DFT results

bilayer of α-In2Se3-type In2Te3 (fourfold side down) in AbBcA CbBaC stacking, stacking written from the bottom layer up, anion sites capitalized / optB86b-vdW (remark: not checked against measurements; rough, as the gap is nearly or fully closed; a layer's own planes slip at some shifts, so it may keep its form only by symmetry) / electrostatic potential step (vacuum above minus below): -1423.4 mV / interlayer shear mode of rigid layers: 12.1 cm-1 / interlayer breathing mode of rigid layers: 18.8 cm-1
bilayer of H-MoSeTe (Se-Mo-Te from the bottom) midway between AbA BaB and AbA CbC stacking, stacking written from the bottom layer up, anion sites capitalized / rev-vdW-DF2 (remark: not checked against measurements) / electrostatic potential step (vacuum above minus below): 1269.4 mV
a bilayer of PtSSe (Se-Pt-S from the bottom) on H-MoTe2 in AbA CaB stacking, sites lettered from the bottom, anions in capitals, strained to a common lattice / rev-vdW-DF2 (remark: not checked against measurements) / electrostatic potential step (vacuum above minus below): -810.0 mV / interlayer shear mode of rigid layers: 16.1 cm-1 / interlayer breathing mode of rigid layers: 25.5 cm-1
bilayer of PtSSe (S-Pt-Se from the bottom) in AbC AcB stacking, stacking written from the bottom layer up, anion sites capitalized / r²SCAN+rVV10 (remark: not checked against measurements) / electrostatic potential step (vacuum above minus below): 1339.5 mV / electron transfer from the lower layer to the upper: 3.62 ×10¹² cm⁻²
3-layer stack of α-In2Se3-type Ga2Se3 (fourfold side down) in AbBcA BaAcB AbBcA stacking, stacking written from the bottom layer up, anion sites capitalized / rev-vdW-DF2 (remark: not checked against measurements; rough, as the gap is nearly or fully closed) / electrostatic potential step (vacuum above minus below): -2106.6 mV / out-of-plane 2D polarization (positive upward): -18.652 pC/m
a bilayer of SnSSe (S-Sn-Se from the bottom) on ZrSe2 in AbC CaB stacking, sites lettered from the bottom, anions in capitals, strained to a common lattice / HSE06-D3(BJ) on r²SCAN+rVV10 geometries (remark: not checked against measurements) / electrostatic potential step (vacuum above minus below): 402.1 mV
bilayer of GaSe-type Ga2SSe (Se-Ga-Ga-S from the bottom) on PtSe2 in AbC AccA stacking, site letters run upward, cations lowercase and anions uppercase, layers constrained to equal in-plane lattice constants / optB86b-vdW (remark: not checked against measurements) / electrostatic potential step (vacuum above minus below): -24.1 mV / interlayer shear mode of rigid layers: 15.2 cm-1 / interlayer breathing mode of rigid layers: 25.5 cm-1
antiparallel-oriented AlSe-on-PtSe2 heterobilayer (GaSe-type AlSe), AbC-AccA, site letters run upward, cations lowercase and anions uppercase, layers constrained to equal in-plane lattice constants / rev-vdW-DF2 (remark: not checked against measurements) / electrostatic potential step (vacuum above minus below): 271.0 mV / interlayer shear mode of rigid layers: 16.1 cm-1 / interlayer breathing mode of rigid layers: 26.9 cm-1
a parallel bilayer of MgCl2 on PtSe2 in AbC AbC stacking, sites lettered from the bottom, anions in capitals, strained to a common lattice / HSE06-D3(BJ) on r²SCAN+rVV10 geometries (remark: not checked against measurements) / electrostatic potential step (vacuum above minus below): 165.8 mV
bilayer MoSSe with the S–S interface (Se–Mo–S/S–Mo–Se) and AbA BcB stacking, under -4% biaxial strain, stacking listed bottom to top, anions in uppercase / HSE06-D3(BJ) on r²SCAN+rVV10 geometries (remark: not checked against measurements) / electrostatic potential step (vacuum above minus below): -49.7 mV
monolayer PtSSe on monolayer PtS2, S-Pt-Se from the bottom, in AbC CbA stacking, site letters run upward, cations lowercase and anions uppercase, layers constrained to equal in-plane lattice constants / HSE06-D3(BJ) on r²SCAN+rVV10 geometries (remark: not checked against measurements) / electrostatic potential step (vacuum above minus below): 763.4 mV
parallel bilayer of CdI2-type ZnBr2 on HfSe2 midway between AbC AbC and AbC BcA stacking, site letters run upward, cations lowercase and anions uppercase, layers constrained to equal in-plane lattice constants / rev-vdW-DF2 (remark: not checked against measurements) / electrostatic potential step (vacuum above minus below): 81.8 mV
monolayer MgCl2 on monolayer HfS2 in antiparallel AbC AcB stacking, site letters run upward, cations lowercase and anions uppercase, layers constrained to equal in-plane lattice constants / HSE06-D3(BJ) on r²SCAN+rVV10 geometries (remark: not checked against measurements) / electrostatic potential step (vacuum above minus below): 54.9 mV
PtSSe stacked AbC BaC on a HfS2 layer, its Se side down and S side up (Se-Pt-S), site letters run upward, cations lowercase and anions uppercase, layers constrained to equal in-plane lattice constants / rev-vdW-DF2 (remark: not checked against measurements) / electrostatic potential step (vacuum above minus below): -823.0 mV / interlayer shear mode of rigid layers: 11.2 cm-1 / interlayer breathing mode of rigid layers: 27.1 cm-1
bilayer of GaSe-type Ga2SSe (S-Ga-Ga-Se from the bottom) on SnS2 midway between AbC AccA and AbC BaaB stacking, site letters run upward, cations lowercase and anions uppercase, layers constrained to equal in-plane lattice constants / rev-vdW-DF2 (remark: not checked against measurements) / electrostatic potential step (vacuum above minus below): 307.4 mV
monolayer ZrSSe on monolayer PtSe2, S-Zr-Se from the bottom, in AbC CbA stacking, site letters run upward, cations lowercase and anions uppercase, layers constrained to equal in-plane lattice constants / optB86b-vdW (remark: not checked against measurements) / electrostatic potential step (vacuum above minus below): -252.8 mV
a bilayer of WSSe (S-W-Se from the bottom) on WSSe (Se-W-S from the bottom) in AbA BcB stacking, under a vertical pressure of 8 GPa, sites lettered from the bottom, anions in capitals / HSE06-D3(BJ) on r²SCAN+rVV10 geometries (remark: not checked against measurements) / electrostatic potential step (vacuum above minus below): -150.8 mV
PtSSe(S-Pt-Se)/ZrS2 in AbC AbC stacking, PtSSe on top and its atoms listed from the bottom, site letters run upward, cations lowercase and anions uppercase, layers constrained to equal in-plane lattice constants / rev-vdW-DF2 (remark: not checked against measurements) / electrostatic potential step (vacuum above minus below): 594.7 mV / interlayer shear mode of rigid layers: 23.7 cm-1 / interlayer breathing mode of rigid layers: 36.0 cm-1
bilayer of GaSe-type GaInS2 (S-Ga-In-S from the bottom) on ZrS2 in AbC AccA stacking, site letters run upward, cations lowercase and anions uppercase, layers constrained to equal in-plane lattice constants / HSE06-D3(BJ) on r²SCAN+rVV10 geometries (remark: not checked against measurements) / electrostatic potential step (vacuum above minus below): -452.6 mV
ZrSSe stacked AbC CaB on a HfSe2 layer, its S side down and Se side up (S-Zr-Se), site letters run upward, cations lowercase and anions uppercase, layers constrained to equal in-plane lattice constants / optB86b-vdW (remark: not checked against measurements) / electrostatic potential step (vacuum above minus below): -90.7 mV
BP/MoSSe heterobilayer (BP above, MoSSe ordered S–Mo–Se bottom to top) in the AbA Ac stacking, site letters run upward, cations lowercase and anions uppercase, layers constrained to equal in-plane lattice constants / optB86b-vdW (remark: not checked against measurements) / electrostatic potential step (vacuum above minus below): 868.2 mV
bilayer of GaSe-type Ga2SeTe (Te-Ga-Ga-Se from the bottom) on SnSe2 midway between AbC AbbA and AbC BccB stacking, site letters run upward, cations lowercase and anions uppercase, layers constrained to equal in-plane lattice constants / rev-vdW-DF2 (remark: not checked against measurements; rough, as the gap is nearly or fully closed) / electrostatic potential step (vacuum above minus below): 114.8 mV
bilayer of H-WSeTe (Se-W-Te from the bottom) in AbA BcB stacking, stacking written from the bottom layer up, anion sites capitalized / optB86b-vdW (remark: not checked against measurements) / electrostatic potential step (vacuum above minus below): 1203.3 mV / interlayer shear mode of rigid layers: 15.0 cm-1 / interlayer breathing mode of rigid layers: 23.8 cm-1
antiparallel bilayer of CdI2-type ZnBr2 on PtSe2 in AbC CbA stacking, site letters run upward, cations lowercase and anions uppercase, layers constrained to equal in-plane lattice constants / optB86b-vdW (remark: not checked against measurements) / electrostatic potential step (vacuum above minus below): 108.5 mV